Task: estimate the transition-state theory on r2SCAN+rVV10 result for the reaction [C4H7O]* + Mo(cht)(CO)3 → [C4H7O]Mo(cht)(CO)2* + CO (Mo(cht)(CO)3 = tricarbonyl(cycloheptatriene)molybdenum) at a full inhibitor layer of butanal (bound by butanal → C4H7O* + ½ H2; 5.9 per nm²) on clean (110) surface of molybdenum (1.54 nm² cell, gas at 10 Pa) (remark: not checked against measurements; from a constrained structure, not a true saddle; with estimated vibrations).
Answer: Arrhenius activation energy of the reaction from the adsorbed state at 250 °C 3.91 eV, log10 of the prefactor of the reaction from the adsorbed state in s⁻¹ at 250 °C 9.7, log10 of the forward rate constant from the adsorbed state (s⁻¹) at 250 °C -28.0 and log10 of the reactive sticking coefficient at 250 °C -41.4

Task: estimate the transition-state theory on optB88-vdW//r2SCAN+rVV10 result for the reaction Ru(tmm)(CO)3 → Ru(tmm)(CO)2* + CO* (Ru(tmm)(CO)3 = tricarbonyl(trimethylenemethane)ruthenium) at a full inhibitor layer of 3-hexyne (bound by hexyne → C6H9* + ½ H2; 3.2 per nm²), less one molecule per cell, on clean (0001) surface of ruthenium (1.57 nm² cell, gas at 10 Pa) (remark: not checked against measurements; from a constrained structure, not a true saddle; the inhibitors move aside, over an unknown barrier; the top may be a constrained point on the way into the layer; with estimated vibrations).
Answer: Arrhenius activation energy of the reaction from the adsorbed state at 250 °C 1.46 eV, log10 of the forward rate constant from the adsorbed state (s⁻¹) at 250 °C -1.2, log10 kr (reverse reaction, kr in s⁻¹) at 250 °C -11.4 and log10 of the reactive sticking coefficient at 250 °C -14.0

Q: What does transition-state theory on rev-vdW-DF2//r2SCAN+rVV10 give for the reaction MoOF4 → MoOF3* + F* at a full inhibitor layer of bis(dimethylamino)dimethylsilane (bound by SiMe2(NMe2)2 → SiC4H12N* + C2H6N*; 1.1 per nm²) on pristine TiN(100) (1.78 nm² cell, gas at 10 Pa) (remark: not checked against measurements; its electronic state is in doubt; with estimated vibrations)?
A: The Arrhenius activation energy of the reaction from the adsorbed state at 400 °C is 1.30 eV, the log10 of the forward rate constant from the adsorbed state (s⁻¹) at 400 °C is 3.5, the log10 kr (reverse reaction, kr in s⁻¹) at 400 °C is 5.8 and the log10 of the one-way (forward) rate per site in s⁻¹ at 400 °C, with no reverse reaction is 3.4.

Q: What does transition-state theory on r2SCAN+rVV10 give for the reaction HfCp2Cl2 → C10H9Cl2Hf* + H* (by C-H scission; HfCp2Cl2 = dichlorobis(cyclopentadienyl)hafnium) at a full inhibitor layer of butanethiol (bound by BuSH → C4H9* + S* + ½ H2; 2.7 per nm²) on bare W(110) (1.48 nm² cell, gas at 10 Pa) (remark: not checked against measurements; the inhibitors move aside, over an unknown barrier; with estimated vibrations)?
A: The Arrhenius activation energy of the reaction from the adsorbed state at 250 °C is 1.70 eV, the log10 of the prefactor of the reaction from the adsorbed state in s⁻¹ at 250 °C is 12.0, the log10 of the forward rate constant from the adsorbed state (s⁻¹) at 250 °C is -4.4, the log10 kr (reverse reaction, kr in s⁻¹) at 250 °C is 5.2 and the log10 of the reactive sticking coefficient at 250 °C is -14.4.

Task: estimate the transition-state theory on ωB97M-V//r2SCAN+rVV10 result for the reaction [C4H4N]* + HfCp(NMe2)3 → NMe2* + [C4H4N]Hf(C5H5)(NMe2)2 (HfCp(NMe2)3 = (cyclopentadienyl)tris(dimethylamido)hafnium) at a full inhibitor layer of pyrrole (bound by pyrrole + OH* → C4H4N* + H2O; 3.3 per nm²) on a-HfO₂ slab with 6.7 surface OH per nm² (1.19 nm² cell, gas at 10 Pa) (remark: not checked against measurements; an unconfirmed saddle; one patch of a glass that a learned potential made; with estimated vibrations).
Answer: Arrhenius activation energy of the reaction from the adsorbed state at 250 °C 1.22 eV, log10 of the forward rate constant from the adsorbed state (s⁻¹) at 250 °C -2.3, log10 kr (reverse reaction, kr in s⁻¹) at 250 °C 0.8 and log10 of the reactive sticking coefficient at 250 °C -11.1

Q: What does transition-state theory on optB88-vdW//r2SCAN+rVV10 give for the reaction [C8H10O2Si]H* + RuO4 → [C8H10O2Si]ORuO2(OH)* at a full inhibitor layer of trimethoxy(phenyl)silane (bound by SiPh(OMe)3 + H* → SiC8H11O2* + CH4O; 2.1 per nm²) on a-SiO₂ slab with 4.1 surface OH per nm² (1.45 nm² cell, gas at 10 Pa) (remark: not checked against measurements; one patch of a glass that a learned potential made; the slab has a lower form; with estimated vibrations)?
A: The Arrhenius activation energy of the reaction from the adsorbed state at 250 °C is 0.68 eV, the log10 of the forward rate constant from the adsorbed state (s⁻¹) at 250 °C is 4.8, the log10 kr (reverse reaction, kr in s⁻¹) at 250 °C is -2.4 and the log10 of the reactive sticking coefficient at 250 °C is -6.0.

Q: What does transition-state theory on r2SCAN+rVV10 give for the reaction O-H* + Ru(tmm)(CO)3 → O-Ru(CO)3(tmm·H)* (Ru(tmm)(CO)3 = tricarbonyl(trimethylenemethane)ruthenium) at a full inhibitor layer of acetylacetone (enol) (bound by Hacac + OH* → C5H7O2* + H2O; 3.1 per nm²), less one molecule per cell, on a-Ta₂O₅ slab with 4.7 surface OH per nm² (1.27 nm² cell, gas at 10 Pa) (remark: not checked against measurements; one patch of a glass that a learned potential made; the slab has a lower form; with estimated vibrations)?
A: The Arrhenius activation energy of the reaction from the adsorbed state at 250 °C is 1.09 eV, the log10 of the prefactor of the reaction from the adsorbed state in s⁻¹ at 250 °C is 12.1, the log10 of the forward rate constant from the adsorbed state (s⁻¹) at 250 °C is 1.6, the log10 kr (reverse reaction, kr in s⁻¹) at 250 °C is 4.7 and the log10 of the one-way (forward) rate per site in s⁻¹ at 250 °C, with no reverse reaction is -4.5.

Task: estimate the transition-state theory on r2SCAN+rVV10 result for the reaction [C2H5O]* + Hf(MeCp)2Me(OMe) → Me* + [C2H5O]Hf(MeCp)2(OMe) (Hf(MeCp)2Me(OMe) = methoxo(methyl)bis(methylcyclopentadienyl)hafnium) at a full inhibitor layer of ethanol (bound by EtOH → C2H5O* + ½ H2; 4.7 per nm²), less one molecule per cell, on clean (111) surface of copper (1.48 nm² cell, gas at 10 Pa) (remark: not checked against measurements; a higher saddle may lie on the way; an unconfirmed saddle; with estimated vibrations).
Answer: Arrhenius activation energy of the reaction from the adsorbed state at 250 °C 1.01 eV, log10 of the prefactor of the reaction from the adsorbed state in s⁻¹ at 250 °C 11.6, log10 of the forward rate constant from the adsorbed state (s⁻¹) at 250 °C 1.8, log10 kr (reverse reaction, kr in s⁻¹) at 250 °C -2.3 and log10 of the reactive sticking coefficient at 250 °C -8.9

Task: estimate the transition-state theory on ωB97M-V//r2SCAN+rVV10 result for the reaction Si-H* + AcOH → Si-OAc* + H2 (AcOH = acetic acid) on H-terminated Si(100)-(2×1), one H per surface dimer atom (1.18 nm² cell, gas at 10 Pa) (remark: r2SCAN+rVV10 missed its lab check on sticking probabilities).
Answer: Arrhenius activation energy of the reaction from the adsorbed state at 250 °C 1.30 eV, log10 of the forward rate constant from the adsorbed state (s⁻¹) at 250 °C -0.7, log10 kr (reverse reaction, kr in s⁻¹) at 250 °C -7.3 and log10 of the reactive sticking coefficient at 250 °C -13.4

Q: What does transition-state theory on r2SCAN+rVV10 give for the reaction N-H* + Ru(EtCp)2 → N-Ru(EtCp)* + EtCpH (Ru(EtCp)2 = bis(ethylcyclopentadienyl)ruthenium) at a full inhibitor layer of dichlorodimethylsilane (bound by SiMe2Cl2 + H* → SiC2H6Cl* + HCl; 2.6 per nm²), less one molecule per cell, on amorphous Si3N4 with 4.3 NH2 and 4.3 NH per nm² (1.16 nm² cell, gas at 10 Pa) (remark: not checked against measurements; its edge-sharing tetrahedra may be unusually reactive; one patch of a glass that a learned potential made; the slab has a lower form; with estimated vibrations)?
A: The Arrhenius activation energy of the reaction from the adsorbed state at 250 °C is 2.68 eV, the log10 of the prefactor of the reaction from the adsorbed state in s⁻¹ at 250 °C is 12.9, the log10 of the forward rate constant from the adsorbed state (s⁻¹) at 250 °C is -12.9, the log10 kr (reverse reaction, kr in s⁻¹) at 250 °C is 4.5, the Arrhenius activation energy for product desorption into the gas phase at 250 °C is 0.98 eV and the log10 A (s⁻¹) for desorption of the gaseous product at 250 °C is 18.4.

Q: What does transition-state theory on optB88-vdW//r2SCAN+rVV10 give for the reaction Mo(CO)6 → Mo(CO)5* + CO at a full inhibitor layer of (dimethylamino)dimethyl(octyl)silane (bound by SiMe2(nOct)(NMe2) + H* → SiC10H23* + C2H7N; 2.7 per nm²) on a-Al₂O₃ slab with 7.2 surface OH per nm² (1.11 nm² cell, gas at 10 Pa) (remark: not checked against measurements; from a constrained structure, not a true saddle; one patch of a glass that a learned potential made; the slab has a lower form; with estimated vibrations)?
A: The Arrhenius activation energy of the reaction from the adsorbed state at 250 °C is 6.68 eV, the log10 of the forward rate constant from the adsorbed state (s⁻¹) at 250 °C is -52.1 and the log10 of the reactive sticking coefficient at 250 °C is -59.4.

Q: What does transition-state theory on r2SCAN+rVV10 give for the reaction O-H* + Ru(tmm)(CO)3 → O-Ru(CO)3(tmm·H)* (Ru(tmm)(CO)3 = tricarbonyl(trimethylenemethane)ruthenium) at a full inhibitor layer of (dimethylamino)trimethylsilane (bound by SiMe3(NMe2) + H* → SiC3H9* + C2H7N; 2.8 per nm²), less one molecule per cell, on native copper oxide modeled as Cu₂O(100) with 5.6 bridging OH nm⁻² (1.43 nm² cell, gas at 10 Pa) (remark: not checked against measurements; with estimated vibrations)?
A: The Arrhenius activation energy of the reaction from the adsorbed state at 250 °C is 1.17 eV, the log10 of the prefactor of the reaction from the adsorbed state in s⁻¹ at 250 °C is 12.9, the log10 of the forward rate constant from the adsorbed state (s⁻¹) at 250 °C is 1.6, the log10 kr (reverse reaction, kr in s⁻¹) at 250 °C is 8.1 and the log10 of the one-way (forward) rate per site in s⁻¹ at 250 °C, with no reverse reaction is -5.4.

Task: estimate the transition-state theory on rev-vdW-DF2//r2SCAN+rVV10 result for the reaction Ge-H* + SnCl4 → Ge-Cl* + SnHCl3 on H-terminated Ge(100)-(2×1), one H per surface dimer atom (1.28 nm² cell, gas at 10 Pa) (remark: this method missed its lab check on sticking probabilities).
Answer: Arrhenius activation energy of the reaction from the adsorbed state at 250 °C 0.68 eV, log10 of the forward rate constant from the adsorbed state (s⁻¹) at 250 °C 5.8, log10 kr (reverse reaction, kr in s⁻¹) at 250 °C 5.2 and log10 of the reactive sticking coefficient at 250 °C -7.7

Task: estimate the transition-state theory on r2SCAN+rVV10 result for the reaction pyridine → C5H4N* + H* (by C-H scission) on native oxide of Co metal (wurtzite CoO(0001) model, 5.7 bridging OH groups per nm²) (1.40 nm² cell, gas at 10 Pa) (remark: this method missed its lab check on sticking probabilities; a lower path may exist; includes a rearrangement of the surface; other bonds change too).
Answer: Arrhenius activation energy of the reaction from the adsorbed state at 250 °C 0.91 eV, log10 of the prefactor of the reaction from the adsorbed state in s⁻¹ at 250 °C 12.9, log10 of the forward rate constant from the adsorbed state (s⁻¹) at 250 °C 4.1 and log10 of the one-way (forward) rate per site in s⁻¹ at 250 °C, with no reverse reaction 2.5

Q: What does transition-state theory on rev-vdW-DF2//r2SCAN+rVV10 give for the reaction O-H* + Ru(EtCp)(NC4H4) → O-Ru(EtCp)* + pyrrole (Ru(EtCp)(NC4H4) = (ethylcyclopentadienyl)(pyrrolyl)ruthenium) on amorphous MoO3 with 4.1 OH per nm² (a model of molybdenum's native oxide) (1.46 nm² cell, gas at 10 Pa) (remark: this method missed its lab check on sticking probabilities; an upper limit; from a constrained structure, not a true saddle; one patch of a glass that a learned potential made; with estimated vibrations)?
A: The Arrhenius activation energy of the reaction from the adsorbed state at 250 °C is 0.55 eV, the log10 of the forward rate constant from the adsorbed state (s⁻¹) at 250 °C is 7.3 and the log10 of the reactive sticking coefficient at 250 °C is -0.1.

Task: estimate the transition-state theory on r2SCAN+rVV10 result for the reaction O-H* + MoCl5 → O-MoCl4* + HCl on amorphous WO₃ with 4.1 OH/nm² (model of the native oxide on W) (1.46 nm² cell, gas at 10 Pa) (remark: this method missed its lab check on sticking probabilities; a lower path may exist; one patch of a glass that a learned potential made).
Answer: Arrhenius activation energy of the reaction from the adsorbed state at 250 °C 1.19 eV, log10 of the prefactor of the reaction from the adsorbed state in s⁻¹ at 250 °C 13.8, log10 of the forward rate constant from the adsorbed state (s⁻¹) at 250 °C 2.3, log10 kr (reverse reaction, kr in s⁻¹) at 250 °C 12.1 and log10 of the reactive sticking coefficient at 250 °C -3.5